Nb2CrFe(110) surface [P4/mmm], 4.3 Å film / MACE-MPA-0 (machine-learned potential) / γ_surf: 2.04 J/m²
VPtSi(110) surface [F-43m], 10.2 Å film / GGA-PBEsol (remark: doubtful) / net magnetization: 0.18 μB/atom
Zr4AgCu(100) surface [C2/m], 22.7 Å film / SevenNet-0 (machine-learned potential) / γ_surf: 1.78 J/m²
ordered Hf0.5Zr0.5O2(100) surface [P21], 15.1 Å film / HSE06@PBE / computed Eg: 5.40 eV
MgRhNi2C [P4/mmm] / GGA-PBEsol / lattice parameter a: 3.799 Å / cell length c: 3.976 Å / D_calc: 7.425 g/cm^3 / ⟨dNN⟩: 2.075 Å / average distance from Rh to its 2 nearest neighbors: 1.988 Å
BaCdSbF(100) surface [P4/nmm], 9.1 Å film / RPBE (remark: doubtful: it includes the strain energy of another functional's geometry) / γ_surf: 0.38 J/m²
θ-Al2Cu(100) surface, 5.9 Å film / LDA / computed Eg: 0.00 eV [lab value: bulk Al2Cu (Al2Cu type, I4/mcm): band gap 0 eV (a metal, no gap)]
ordered Ga0.125Al0.875As [P-4m2] / r²SCAN0 / computed widest DOS gap near the Fermi level EF: 2.985 eV / computed energy separation between the highest filled and lowest empty states: 2.985 eV
Hf4Ni4PbSi3 [P-43m], neutral lead-on-nickel antisite defect (Pb_Ni), 24-atom cell, from the pure elements / GGA-PBE (remark: doubtful: it includes the strain energy of another functional's geometry) / formation energy E_f: 6.92 eV
InGa2P3(11-20) surface [P3m1], 3.9 Å film / PBEsol+D3 / VBM depth below vacuum: 5.57 eV
BiSbTe3 [R3m] / PBE+D3(BJ) / lattice parameter a: 4.320 Å / cell length c: 30.02 Å / D_calc: 7.327 g/cm^3 / ⟨dNN⟩: 3.057 Å / mean layer spacing: 10.01 Å
BiScSTe2, zinc-on-scandium substitution (Zn_Sc) in a sheet, 25% Zn / GGA-PBE (remark: doubtful: the moment doesn't fit the electron count, so bands are partly filled on this k-mesh) / net μ_spin per cell: 0.553 μB / maximum atom-resolved spin moment: 0.060 μB
SnSe2, neutral Sn vacancy in a sheet, 36-atom cell / HSE06 / VBM depth below vacuum: 6.23 eV
PdNiGeSi(100) surface [Pmn21], 5.1 Å film / GGA-PBE (remark: doubtful: it includes the strain energy of another functional's geometry) / γ_surf: 1.34 J/m²
LaFeSi [P4/nmm], zinc-on-iron substitution (Zn_Fe), 1 in 8 / GGA-PBEsol / lattice parameter a: 4.041 Å / cell length c: 7.101 Å / average nearest-neighbor distance at the 4-coordinate dopant site: 2.447 Å / atomic volume change ΔΩ/Ω0: 0.720 %
TiSi, (001) film, about 10 Å thick, with Cu for the outermost Si / LDA / E_vac − EF: 4.12 eV